Simulation summary

At the PW91 level, SrPbHf2S6 (Amm2, #38) shows a reciprocal of the direction-averaged inverse hole effective mass of 0.413 m₀.

At the optB88-vdW level, Li3NbS4 (P-43m, #215) shows a reciprocal of the direction-averaged inverse hole effective mass of 2.016 m₀.

At the r2SCAN level, Mg2HfGeO6 (R3, #146) (remark: doubtful) shows a reciprocal of the direction-averaged inverse hole effective mass of 4.375 m₀.

According to WC, Pb3Zr2HfO9 (Pm, #6) has a reciprocal of the direction-averaged inverse hole effective mass of 0.551 m₀.

According to r2SCAN+rVV10, WMo3Se8 (Pmm2, #25) (+1.5% biaxial strain in the (010) plane, other dimensions held) has a reciprocal of the direction-averaged inverse hole effective mass of 0.853 m₀.

At the LDA level, a two-dimensional (2D) nanosheet of ZrSn3S8 (+1.5% uniaxial strain in its plane, at right angles to a shortest lattice vector) (remark: doubtful: the differences between the cells may be largely numerical noise or rounding) shows a reciprocal of the direction-averaged inverse hole effective mass of 0.353 m₀.

At the vdW-DF-cx level, WMoS2Se2 (Pm) (+3% biaxial strain in the (001) plane) shows a reciprocal of the direction-averaged inverse hole effective mass of 0.624 m₀.

According to PBE, Hf3ZrO8 (Amm2) (remark: doubtful) has a reciprocal of the direction-averaged inverse hole effective mass of 1.216 m₀.

At the PBEsol level, GeSi4 (R3m) (+3% uniaxial strain along [0001], other dimensions held) shows a reciprocal of the direction-averaged inverse hole effective mass of 0.184 m₀, a strain energy per atom of 10.26 meV atom⁻¹ and a uniaxial stress (tension positive) of 5.259 GPa.

According to r2SCAN+D3(BJ), ZnAl6SnN8 (Pm) (-4.5% uniaxial strain along [010]) has a reciprocal of the direction-averaged inverse hole effective mass of 0.723 m₀.

According to LDA, InAl3O6 (Cm, #8) has a reciprocal of the direction-averaged inverse hole effective mass of 2.183 m₀.

At the PBEsol level, a two-dimensional (2D) nanosheet of CrSiTe3 shows a reciprocal of the direction-averaged inverse hole effective mass of 0.262 m₀ and a maximum local spin moment of 3.005 μ_B.

At the r2SCAN level, Sc2O3 (R3m, #160) (-2.4% uniaxial strain along [11-20]) shows a reciprocal of the direction-averaged inverse hole effective mass of 0.999 m₀.

According to r2SCAN, Ba6SiGeO10 (I-42m) (+1% biaxial strain in the (110) plane) (remark: doubtful) has a reciprocal of the direction-averaged inverse hole effective mass of 1.221 m₀.

Experiment gives unstrained SiC (phase not stated) a hole mass of 1 m_e. According to GFN1-xTB (tight binding), 8H-SiC (+0.8% biaxial strain in the (10-10) plane) has a reciprocal of the direction-averaged inverse hole effective mass of 0.949 m₀.

According to PBE, Ta3VO10 (Pm) (-1% biaxial strain in the (001) plane) has a reciprocal of the direction-averaged inverse hole effective mass of 2.517 m₀, a strain energy per atom of 2.457 meV atom⁻¹ and an average in-plane stress (tensile positive) of -2.680 GPa.